Relaxed structures from a DFT study of the ligand transfer F* + CCl4 → Cl* + CFCl3, which hands Cl to a top Zr atom (originally bonded to 5 F and 3 O) on fluorinated monoclinic ZrO2(-111), with 18.0 F per nm²

They can include metastable forms and reference structures, such as a clean host or a free molecule. Learned potentials proposed many of the starting structures, and made any amorphous part.

A slab (CCl4F48O48Zr36), relaxed in r2SCAN+rVV10 with the first 48 atoms held:
137
Lattice="11.9703 0 0 -4.9808 11.1149 0 0 0 27.5" pbc="T T F"
F 9.416 1.998 6.005
F 3.769 5.708 6.004
F -1.879 9.416 6
F 6.556 1.361 6.582
F 0.907 5.067 6.582
F 7.224 8.771 6.582
F 2.499 2.951 6.812
F 8.819 6.657 6.812
F 3.168 10.36 6.813
F -0.054 2.424 6.918
F 6.268 6.127 6.92
F 0.618 9.832 6.919
F 1.662 0.015 7.116
F 7.983 3.722 7.116
F 2.332 7.427 7.116
F 10.669 0.321 7.457
F 5.018 4.027 7.456
F -0.633 7.733 7.457
Zr 9.733 2.516 7.792
Zr 4.082 6.221 7.793
Zr -1.568 9.925 7.79
O 4.276 0.652 7.855
O -1.375 4.358 7.854
O 4.945 8.062 7.856
Zr 6.382 0.217 8.083
Zr 0.73 3.923 8.081
Zr 7.05 7.628 8.082
Zr 3.832 2.529 8.253
Zr -1.818 6.235 8.253
Zr 4.502 9.94 8.254
F 8.421 0.907 8.529
F 2.77 4.612 8.528
F -2.88 8.319 8.529
Zr 0.496 0.382 8.725
Zr 6.815 4.087 8.724
Zr 1.165 7.793 8.724
F 1.828 2.098 8.913
F 8.149 5.802 8.914
F 2.499 9.507 8.915
O 5.924 2.207 8.965
O 0.273 5.912 8.964
O 6.593 9.617 8.966
O -0.662 2.122 9.224
O 5.658 5.827 9.225
O 0.008 9.533 9.225
O 8.57 3.279 9.473
O 2.92 6.984 9.473
O -2.73 10.69 9.473
O 3.851 2.963 10.199
O -1.8 6.672 10.199
O 4.521 10.374 10.202
O 6.658 0.242 10.517
O 1.005 3.945 10.511
O 7.324 7.652 10.514
O 0.224 0.289 10.84
O 6.544 3.993 10.839
O 0.893 7.699 10.839
Zr 5.557 2.02 11.127
Zr -0.094 5.725 11.124
Zr 6.227 9.43 11.129
O 4.253 0.462 11.311
Zr -0.284 2.362 11.336
O -1.399 4.166 11.305
Zr 6.035 6.067 11.337
O 4.921 7.871 11.316
Zr 0.386 9.772 11.338
Zr 8.607 3.542 11.543
Zr 2.955 7.243 11.543
Zr -2.693 10.951 11.545
O 9.721 1.736 11.565
O 4.07 5.44 11.562
O -1.579 9.147 11.566
Zr 2.768 3.882 11.749
Zr 8.421 0.177 11.755
Zr -2.882 7.588 11.751
O 1.778 1.908 12.036
O 8.096 5.614 12.034
O 2.45 9.314 12.037
O 7.322 1.959 12.374
O 1.667 5.661 12.365
O -3.98 9.369 12.368
O 4.477 2.937 12.682
O -1.175 6.638 12.682
O 5.149 10.346 12.691
O -0.253 2.624 13.405
O 6.062 6.316 13.407
O 0.415 10.027 13.406
O 8.997 3.798 13.649
O 2.67 0.088 13.658
O 3.329 7.477 13.656
O 2.401 3.694 13.904
O -3.251 7.397 13.904
O 3.069 11.097 13.905
F 0.18 0.104 13.965
F 6.502 3.802 13.972
F 0.847 7.507 13.968
Zr 1.512 1.819 14.148
Zr 7.832 5.521 14.148
Zr 2.179 9.222 14.146
F 5.547 1.278 14.349
F -0.096 4.983 14.354
F 6.23 8.679 14.351
Zr 4.494 3.365 14.627
Zr -1.158 7.07 14.626
Zr 5.168 10.776 14.635
Zr 7.593 1.969 14.792
Zr 1.945 5.68 14.8
Zr -3.705 9.382 14.804
O 9.697 1.543 15
O 4.051 5.244 15.024
O -1.598 8.951 15.013
Zr -1.414 3.384 15.091
Zr 4.907 7.086 15.093
Zr -0.742 10.794 15.102
F 3.299 1.878 15.433
F -2.35 5.581 15.43
F 3.982 9.262 15.4
F 0.338 2.175 15.758
F 6.665 5.889 15.76
F 1.014 9.586 15.759
F 8.389 3.466 15.957
F 2.74 7.169 15.972
F -2.896 10.87 15.974
F 5.833 2.935 16.065
F 0.186 6.644 16.064
F 6.538 10.336 16.052
F 7.41 0.806 16.273
F 1.774 4.523 16.293
F 8.108 8.222 16.296
F 4.57 0.2 16.887
F -1.086 3.908 16.88
F 5.229 7.609 16.884
Cl 4.309 10.04 18.426
Cl 9.703 1.788 18.586
C 8.914 0.394 19.359
Cl 7.169 0.642 19.41
Cl 9.543 0.211 21.002

A slab (CCl4F48O48Zr36), relaxed in r2SCAN+rVV10 with the first 48 atoms held:
137
Lattice="11.9703 0 0 -4.9808 11.1149 0 0 0 27.5" pbc="T T F"
F 9.416 1.998 6.005
F 3.769 5.708 6.004
F -1.879 9.416 6
F 6.556 1.361 6.582
F 0.907 5.067 6.582
F 7.224 8.771 6.582
F 2.499 2.951 6.812
F 8.819 6.657 6.812
F 3.168 10.36 6.813
F -0.054 2.424 6.918
F 6.268 6.127 6.92
F 0.618 9.832 6.919
F 1.662 0.015 7.116
F 7.983 3.722 7.116
F 2.332 7.427 7.116
F 10.669 0.321 7.457
F 5.018 4.027 7.456
F -0.633 7.733 7.457
Zr 9.733 2.516 7.792
Zr 4.082 6.221 7.793
Zr -1.568 9.925 7.79
O 4.276 0.652 7.855
O -1.375 4.358 7.854
O 4.945 8.062 7.856
Zr 6.382 0.217 8.083
Zr 0.73 3.923 8.081
Zr 7.05 7.628 8.082
Zr 3.832 2.529 8.253
Zr -1.818 6.235 8.253
Zr 4.502 9.94 8.254
F 8.421 0.907 8.529
F 2.77 4.612 8.528
F -2.88 8.319 8.529
Zr 0.496 0.382 8.725
Zr 6.815 4.087 8.724
Zr 1.165 7.793 8.724
F 1.828 2.098 8.913
F 8.149 5.802 8.914
F 2.499 9.507 8.915
O 5.924 2.207 8.965
O 0.273 5.912 8.964
O 6.593 9.617 8.966
O -0.662 2.122 9.224
O 5.658 5.827 9.225
O 0.008 9.533 9.225
O 8.57 3.279 9.473
O 2.92 6.984 9.473
O -2.73 10.69 9.473
O 3.852 2.963 10.198
O -1.799 6.672 10.198
O 4.521 10.373 10.204
O 6.659 0.242 10.519
O 1.004 3.946 10.511
O 7.324 7.654 10.513
O 0.223 0.288 10.841
O 6.544 3.991 10.84
O 0.893 7.7 10.839
Zr 5.557 2.019 11.127
Zr -0.093 5.725 11.125
Zr 6.226 9.431 11.131
O 4.253 0.461 11.312
Zr -0.285 2.362 11.336
O -1.401 4.167 11.304
Zr 6.036 6.067 11.335
O 4.922 7.872 11.315
Zr 0.388 9.772 11.34
Zr 8.608 3.541 11.541
Zr 2.955 7.245 11.543
Zr -2.693 10.95 11.544
O 9.72 1.735 11.564
O 4.069 5.441 11.559
O -1.578 9.146 11.566
Zr 2.769 3.885 11.747
Zr -2.88 7.588 11.748
Zr 8.423 0.173 11.759
O 1.781 1.908 12.03
O 8.098 5.614 12.029
O 2.451 9.315 12.038
O 7.322 1.956 12.379
O 1.667 5.664 12.366
O -3.979 9.369 12.369
O 4.477 2.938 12.68
O -1.175 6.636 12.681
O 5.146 10.342 12.7
O -0.253 2.629 13.399
O 6.06 6.311 13.403
O 0.42 10.029 13.408
O 2.665 0.084 13.659
O 8.985 3.794 13.654
O 3.332 7.483 13.656
O 2.4 3.697 13.9
O -3.25 7.396 13.899
O 3.068 11.093 13.913
F 0.179 0.11 13.959
F 6.5 3.801 13.97
F 0.845 7.506 13.97
Zr 1.512 1.822 14.136
Zr 7.83 5.525 14.141
Zr 2.18 9.222 14.152
F 5.544 1.282 14.349
F 6.231 8.669 14.349
F -0.099 4.982 14.357
Zr 4.491 3.367 14.626
Zr -1.16 7.066 14.626
Zr 5.174 10.772 14.647
Zr 7.596 1.974 14.772
Zr 1.942 5.68 14.798
Zr -3.699 9.382 14.8
O 9.7 1.542 14.977
O 4.046 5.247 15.022
O -1.59 8.949 15.005
Zr -1.416 3.385 15.1
Zr 4.906 7.086 15.094
Zr -0.742 10.796 15.106
F 3.294 1.88 15.429
F -2.354 5.574 15.43
F 3.985 9.266 15.424
F 0.343 2.182 15.747
F 6.669 5.885 15.755
F 1.013 9.587 15.763
F 8.4 3.438 15.97
F 2.728 7.175 15.966
F 6.583 10.313 16.033
F -2.877 10.857 15.981
F 5.826 2.95 16.065
F 0.18 6.642 16.067
F 7.388 0.825 16.272
F 1.775 4.523 16.293
F 8.13 8.207 16.288
F 4.571 0.207 16.888
F -1.089 3.895 16.888
F 5.216 7.57 16.894
Cl 9.452 0.289 18.099
Cl 0.191 1.129 18.723
Cl 6.399 9.488 19.124
C 10.854 0.047 19.205
Cl 10.32 0.442 20.843

A slab (CCl4F48O48Zr36), relaxed in r2SCAN+rVV10 with the first 48 atoms held:
137
Lattice="11.9703 0 0 -4.9808 11.1149 0 0 0 27.5" pbc="T T F"
F 9.416 1.998 6.005
F 3.769 5.708 6.004
F -1.879 9.416 6
F 6.556 1.361 6.582
F 0.907 5.067 6.582
F 7.224 8.771 6.582
F 2.499 2.951 6.812
F 8.819 6.657 6.812
F 3.168 10.36 6.813
F -0.054 2.424 6.918
F 6.268 6.127 6.92
F 0.618 9.832 6.919
F 1.662 0.015 7.116
F 7.983 3.722 7.116
F 2.332 7.427 7.116
F 10.669 0.321 7.457
F 5.018 4.027 7.456
F -0.633 7.733 7.457
Zr 9.733 2.516 7.792
Zr 4.082 6.221 7.793
Zr -1.568 9.925 7.79
O 4.276 0.652 7.855
O -1.375 4.358 7.854
O 4.945 8.062 7.856
Zr 6.382 0.217 8.083
Zr 0.73 3.923 8.081
Zr 7.05 7.628 8.082
Zr 3.832 2.529 8.253
Zr -1.818 6.235 8.253
Zr 4.502 9.94 8.254
F 8.421 0.907 8.529
F 2.77 4.612 8.528
F -2.88 8.319 8.529
Zr 0.496 0.382 8.725
Zr 6.815 4.087 8.724
Zr 1.165 7.793 8.724
F 1.828 2.098 8.913
F 8.149 5.802 8.914
F 2.499 9.507 8.915
O 5.924 2.207 8.965
O 0.273 5.912 8.964
O 6.593 9.617 8.966
O -0.662 2.122 9.224
O 5.658 5.827 9.225
O 0.008 9.533 9.225
O 8.57 3.279 9.473
O 2.92 6.984 9.473
O -2.73 10.69 9.473
O 3.852 2.963 10.198
O -1.798 6.672 10.198
O 4.521 10.373 10.204
O 6.659 0.242 10.519
O 1.004 3.946 10.511
O 7.324 7.653 10.513
O 0.223 0.288 10.841
O 6.544 3.991 10.84
O 0.893 7.699 10.839
Zr 5.557 2.02 11.127
Zr -0.093 5.725 11.125
Zr 6.226 9.431 11.131
O 4.253 0.461 11.312
Zr -0.285 2.362 11.336
O -1.401 4.167 11.305
Zr 6.035 6.067 11.335
O 4.922 7.872 11.315
Zr 0.388 9.772 11.34
Zr 8.608 3.541 11.542
Zr 2.955 7.245 11.544
Zr -2.693 10.95 11.544
O 9.719 1.735 11.563
O 4.069 5.441 11.56
O -1.578 9.146 11.566
Zr 2.769 3.885 11.747
Zr -2.88 7.588 11.748
Zr 8.423 0.173 11.76
O 1.781 1.908 12.03
O 8.098 5.614 12.029
O 2.45 9.315 12.038
O 7.322 1.956 12.379
O 1.667 5.663 12.365
O -3.979 9.369 12.369
O 4.477 2.939 12.68
O -1.175 6.636 12.681
O 5.146 10.341 12.7
O -0.252 2.63 13.399
O 6.06 6.311 13.403
O 0.42 10.029 13.408
O 2.666 0.084 13.658
O 8.985 3.793 13.654
O 3.332 7.483 13.656
O 2.399 3.697 13.9
O -3.25 7.395 13.898
O 3.069 11.093 13.912
F 0.179 0.11 13.958
F 6.501 3.802 13.97
F 0.845 7.506 13.97
Zr 1.512 1.821 14.137
Zr 7.83 5.524 14.141
Zr 2.18 9.221 14.152
F 5.544 1.283 14.349
F 6.23 8.669 14.349
F -0.099 4.981 14.357
Zr 4.491 3.367 14.626
Zr -1.16 7.066 14.626
Zr 5.174 10.771 14.647
Zr 7.596 1.974 14.772
Zr 1.942 5.68 14.8
Zr -3.698 9.382 14.799
O 9.701 1.54 14.981
O 4.046 5.246 15.022
O -1.59 8.948 15.003
Zr -1.416 3.384 15.101
Zr 4.906 7.086 15.095
Zr -0.741 10.795 15.105
F 3.294 1.879 15.429
F -2.355 5.575 15.43
F 3.985 9.266 15.423
F 0.344 2.184 15.748
F 6.668 5.885 15.756
F 1.014 9.586 15.763
F 8.401 3.439 15.97
F 2.73 7.175 15.967
F 6.584 10.312 16.032
F -2.877 10.858 15.979
F 5.827 2.95 16.065
F 0.181 6.642 16.067
F 7.385 0.823 16.27
F 1.776 4.524 16.295
F 8.132 8.207 16.287
F 4.57 0.204 16.888
F -1.087 3.899 16.886
F 5.217 7.573 16.893
Cl 9.432 0.227 18.103
Cl 0.146 1.147 18.712
Cl 6.445 9.481 19.112
C 10.847 0.023 19.2
Cl 10.311 0.396 20.843

A slab (CCl4F48O48Zr36), relaxed in r2SCAN+rVV10 with the first 48 atoms held:
137
Lattice="11.9703 0 0 -4.9808 11.1149 0 0 0 27.5" pbc="T T F"
F 9.416 1.998 6.005
F 3.769 5.708 6.004
F -1.879 9.416 6
F 6.556 1.361 6.582
F 0.907 5.067 6.582
F 7.224 8.771 6.582
F 2.499 2.951 6.812
F 8.819 6.657 6.812
F 3.168 10.36 6.813
F -0.054 2.424 6.918
F 6.268 6.127 6.92
F 0.618 9.832 6.919
F 1.662 0.015 7.116
F 7.983 3.722 7.116
F 2.332 7.427 7.116
F 10.669 0.321 7.457
F 5.018 4.027 7.456
F -0.633 7.733 7.457
Zr 9.733 2.516 7.792
Zr 4.082 6.221 7.793
Zr -1.568 9.925 7.79
O 4.276 0.652 7.855
O -1.375 4.358 7.854
O 4.945 8.062 7.856
Zr 6.382 0.217 8.083
Zr 0.73 3.923 8.081
Zr 7.05 7.628 8.082
Zr 3.832 2.529 8.253
Zr -1.818 6.235 8.253
Zr 4.502 9.94 8.254
F 8.421 0.907 8.529
F 2.77 4.612 8.528
F -2.88 8.319 8.529
Zr 0.496 0.382 8.725
Zr 6.815 4.087 8.724
Zr 1.165 7.793 8.724
F 1.828 2.098 8.913
F 8.149 5.802 8.914
F 2.499 9.507 8.915
O 5.924 2.207 8.965
O 0.273 5.912 8.964
O 6.593 9.617 8.966
O -0.662 2.122 9.224
O 5.658 5.827 9.225
O 0.008 9.533 9.225
O 8.57 3.279 9.473
O 2.92 6.984 9.473
O -2.73 10.69 9.473
O 3.851 2.966 10.199
O -1.8 6.67 10.2
O 4.521 10.374 10.199
O 6.654 0.243 10.513
O 1.008 3.948 10.515
O 7.327 7.648 10.516
O 0.223 0.287 10.841
O 6.544 3.994 10.84
O 0.894 7.699 10.839
Zr 5.555 2.021 11.127
Zr -0.092 5.725 11.124
Zr 6.227 9.429 11.128
O 4.251 0.461 11.312
Zr -0.288 2.363 11.339
O -1.397 4.167 11.301
Zr 6.038 6.066 11.342
O 4.922 7.871 11.308
Zr 0.384 9.771 11.336
Zr 8.608 3.544 11.544
Zr 2.958 7.249 11.542
Zr -2.695 10.945 11.542
O 9.72 1.736 11.562
O 4.072 5.443 11.569
O -1.581 9.142 11.564
Zr 8.419 0.179 11.748
Zr 2.77 3.885 11.75
Zr -2.883 7.582 11.756
O 1.776 1.908 12.032
O 8.1 5.609 12.043
O 2.447 9.321 12.033
O 7.32 1.961 12.369
O 1.671 5.666 12.372
O -3.982 9.362 12.37
O 4.471 2.932 12.685
O -1.169 6.636 12.684
O 5.147 10.349 12.684
O -0.266 2.616 13.411
O 6.078 6.334 13.41
O 0.413 10.023 13.405
O 9.012 3.788 13.648
O 3.346 7.505 13.649
O 2.661 0.07 13.651
O 2.396 3.693 13.904
F 6.49 3.813 13.945
O -3.247 7.391 13.913
O 3.071 11.108 13.9
F 0.178 0.1 13.969
F 0.855 7.512 13.962
Zr 1.511 1.816 14.134
Zr 2.185 9.231 14.147
Zr 7.837 5.508 14.164
F 5.554 1.27 14.339
F -0.092 4.974 14.376
F 6.223 8.698 14.353
Zr 4.489 3.371 14.628
Zr -1.149 7.077 14.624
Zr 5.161 10.792 14.627
Zr 7.582 1.98 14.783
Zr 1.951 5.686 14.789
Zr -3.707 9.384 14.799
O 9.69 1.561 15.025
O 4.052 5.256 14.988
O -1.601 8.953 15.02
Zr -1.417 3.387 15.125
Zr 4.914 7.097 15.09
Zr -0.745 10.795 15.09
F 3.308 1.851 15.392
F -2.329 5.576 15.424
F 3.973 9.298 15.425
F 0.356 2.189 15.747
F 6.657 5.884 15.764
F 1.015 9.599 15.757
F 8.323 3.533 15.909
F 5.847 2.926 16.043
F 2.748 7.183 15.956
F -2.914 10.875 15.968
F 0.196 6.662 16.062
F 6.498 10.36 16.065
F 7.432 0.83 16.284
F 1.791 4.536 16.285
F 8.091 8.235 16.296
F 4.553 0.2 16.882
F 5.245 7.632 16.876
Cl -1.147 3.843 17.427
Cl 3.528 2.639 18.391
Cl 4.102 5.487 18.551
F 1.881 4.417 19.149
C 3.182 4.147 19.26
Cl 3.579 3.969 20.971
